First-principles data

We ran r2SCAN+U on Mn3CaK4F12 (No. 229) and found that its n-type DOS effective mass is 0.54 mₑ, its effective density of states in the conduction band at room temperature is 1e+19 cm⁻³, its ΔE to next CB (same spin) is 1.57 eV, its effective mass of a hole (m*h) is 6.4 mₑ, its valence-band density-of-states effective mass is 12 mₑ and its NV (300 K) is 1e+21 cm⁻³. When NbScP (No. 62) is calculated with r2SCAN, the shear modulus of elasticity is 96.0 GPa, the modulus of elasticity is 237 GPa, the ν is 0.23, the ρ_calc is 5.47 g/cm3, the modulus of hydrostatic compression is 148 GPa and the universal anisotropy index (5G_V/GR + KV/KR − 6) is 0.14. When BiFeO4 (I41md) is calculated with r2SCAN+U, the stiffness matrix element C11 is 334 GPa, the stiffness matrix element C12 is 11.4 GPa, the stiffness matrix element C13 is 129 GPa, the stiffness matrix element C33 is 351 GPa, the stiffness matrix element C44 is 77.5 GPa and the stiffness matrix element C66 is 29.4 GPa. We ran r2SCAN+rVV10 on C15H22N2 (P21) and found that its electron effective mass m* is 8.20 mₑ. We ran r2SCAN+rVV10 on NpI4Cl (No. 87) and found that its electron effective mass m* is 4.10 mₑ. When Bi6AgPt (No. 148) is calculated with r2SCAN+rVV10, the bismuth 6p occupation number per atom is 3.1 and the centroid of the occupied Bi 6p PDOS (EF = 0) is -2.83 eV. We ran r2SCAN+rVV10 on Ti2CrS6 (No. 12) and found that its stiffness matrix element C46 is 20.9 GPa. When LaZnGeBr (R-3m) is calculated with r2SCAN+rVV10, the lanthanum 5d occupation number per atom is 2.0, the normalized first moment of the occupied La 5d projected density of states about the VBM is -2.90 eV, the lanthanum 4f occupation number per atom is 0.2, the normalized first moment of the occupied La 4f projected density of states about the VBM is -1.79 eV, the zinc 3d occupation number per atom is 10 and the normalized first moment of the occupied Zn 3d projected density of states about the VBM is -6.96 eV. When Mn4CoZnN2 (P-6m2) is calculated with r2SCAN, the calculated electronic band gap is 0.0 eV. We ran r2SCAN shifted to the HSE06 gap on W4TbNa5O16 (No. 88) (remark: 4f levels left out) and found that its direct-transition absorption onset at α = 1 × 10⁴ cm⁻¹ is 6.31 eV, its calculated blueshift of the absorption onset from the bandgap is 0.11 eV, its direct-transition absorption onset at α = 10 × 10⁴ cm⁻¹ is 6.40 eV, its α_dir(589 nm) is 0.00 per μm and its limiting efficiency of a 0.5-micrometre-thick solar cell based on the direct absorption spectrum is 0.0 %. We ran r2SCAN on Pd2SmSi2 (No. 139) and found that its atomic volume is 17 Å³ per atom. We ran r2SCAN on Bi6Ti3WO18 (P1) and found that its stiffness matrix element C24 is -4.1 GPa, its stiffness matrix element C25 is 1.8 GPa, its stiffness matrix element C26 is -1.5 GPa, its stiffness matrix element C34 is 0.8 GPa, its stiffness matrix element C35 is -1.2 GPa and its stiffness matrix element C36 is -0.9 GPa. When TlRb2Sb2 (No. 12) is calculated with r2SCAN+rVV10, the plasma energy ħω_p is 1.96 eV, the root-mean-square Fermi velocity is 3.42 ×10⁵ m/s, the ρλ is 48.1 ×10⁻¹⁶ Ω m², the minimum plasma energy ħω_p is 1.35 eV, the largest intraband plasma frequency is 2.45 eV and the figure of merit ρλ along the optimal transport axis is 31.5 ×10⁻¹⁶ Ω m². We ran r2SCAN+rVV10 shifted to the HSE06 gap on Bi2KCs2Cl9 (No. 150) and found that its direct-transition absorption onset at α = 1 × 10⁴ cm⁻¹ is 4.12 eV, its calculated blueshift of the absorption onset from the bandgap is 0.02 eV, its direct-transition absorption onset at α = 10 × 10⁴ cm⁻¹ is 4.35 eV, its α_dir(589 nm) is 0.00 per μm and its limiting efficiency of a 0.5-micrometre-thick solar cell based on the direct absorption spectrum is 0.0 %. We ran r2SCAN+rVV10 on C21H15NS (No. 2) and found that its atomic volume is 10 Å³ per atom. When PbB12H12 (No. 159) is calculated with r2SCAN shifted to the HSE06 gap, the direct-transition absorption onset at α = 1 × 10⁴ cm⁻¹ is 5.23 eV, the calculated blueshift of the absorption onset from the bandgap is 0.33 eV, the direct-transition absorption onset at α = 10 × 10⁴ cm⁻¹ is 5.45 eV, the α_dir(589 nm) is 0.00 per μm and the limiting efficiency of a 0.5-micrometre-thick solar cell based on the direct absorption spectrum is 0.0 %. We ran r2SCAN+rVV10 on Bi4Pd3CaSr2 (No. 115) and found that its N(EF) including spin-orbit coupling is 0.51 per eV per atom. When Ca2Cs3At2Cl5 (No. 139) is calculated with r2SCAN+rVV10, the E(VB) − E(VB−1) is 0.00 eV. When NbHfCAs (No. 187) is calculated with r2SCAN, the imaginary part of the interband dielectric function at 0.5 eV is 52, the imaginary part of the interband dielectric function at 0.75 eV is 40, the imaginary part of the interband dielectric function at 1 eV is 42, the imaginary part of the interband dielectric function at 1.25 eV is 36, the imaginary part of the interband dielectric function at 1.5 eV is 31 and the imaginary part of the interband dielectric function at 2 eV is 19. When RbTaP2O8 (No. 12) is calculated with r2SCAN, the rubidium 4p occupation number per atom is 6.0, the normalized first moment of the occupied Rb 4p projected density of states about the VBM is -7.73 eV, the tantalum 5d occupation number per atom is 2.3, the normalized first moment of the occupied Ta 5d projected density of states about the VBM is -4.88 eV, the phosphorus 3p occupation number per atom is 1.1 and the normalized first moment of the occupied P 3p projected density of states about the VBM is -5.00 eV. When Rh2InSn (I4/mmm) is calculated with r2SCAN, the shear modulus of elasticity is 45.4 GPa, the modulus of elasticity is 125 GPa, the ν is 0.37, the ρ_calc is 10.9 g/cm3, the modulus of hydrostatic compression is 165 GPa and the universal anisotropy index (5G_V/GR + KV/KR − 6) is 0.64. When AuBaF6 (No. 2) is calculated with r2SCAN, the pressure derivative of the band gap is 2.6 meV/GPa, the calculated volumetric deformation potential of the energy gap is -0.10 eV, the calculated direct-gap volume deformation potential aV is 0.04 eV, the d ln μ/d ln V of the magnetic moment μ is -0.04 and the modulus of hydrostatic compression is 40.2 GPa. We ran r2SCAN on SnIn3Zn4Ba2 (No. 115) and found that its average QTAIM charge of Ba is 1.23 e, its average QTAIM charge of Zn is -0.27 e, its average QTAIM charge of In is -0.31 e and its average QTAIM charge of Sn is -0.43 e. We ran r2SCAN on FeNi2 (C2/m) and found that its E_form is -0.1 eV per atom. We ran r2SCAN on Al3NiLa (No. 62) and found that its stiffness matrix element C44 is 78.7 GPa, its stiffness matrix element C55 is 52.4 GPa and its stiffness matrix element C66 is 42.0 GPa. We ran r2SCAN on AlFeCr (No. 107) and found that its atomic volume is 13 Å³ per atom. When Ba8As4OF2 (No. 139) is calculated with r2SCAN, the r²SCAN bandgap excluding SOC is 0.73 eV. We ran r2SCAN on RbCu4S3 (P4/mmm) and found that its rubidium 4p occupation number per atom is 6.0, its centroid of the occupied Rb 4p PDOS (EF = 0) is -11.51 eV, its copper 3d occupation number per atom is 9.7, its centroid of the occupied Cu 3d PDOS (EF = 0) is -2.33 eV, its sulfur 3p occupation number per atom is 5.0 and its centroid of the occupied S 3p PDOS (EF = 0) is -4.06 eV. We ran r2SCAN on Al8Cu4Sr (No. 139) and found that its plasma energy ħω_p is 4.63 eV, its root-mean-square Fermi velocity is 7.57 ×10⁵ m/s, its ρλ is 18.5 ×10⁻¹⁶ Ω m², its minimum plasma energy ħω_p is 4.56 eV, its largest intraband plasma frequency is 4.66 eV and its figure of merit ρλ along the optimal transport axis is 18.2 ×10⁻¹⁶ Ω m². When HfSrF6 (No. 67) is calculated with r2SCAN, the average QTAIM charge of Sr is 1.76 e, the average QTAIM charge of Hf is 2.93 e and the average QTAIM charge of F is -0.78 e. We ran r2SCAN on Pd3Ca4 (No. 15) and found that its g(EF) is 0.46 per eV per atom. We ran r2SCAN on AlTaP2O12S (No. 9) and found that its effective electron mass in the c direction is 2.4 mₑ and its electron effective mass along b is 3.4 mₑ.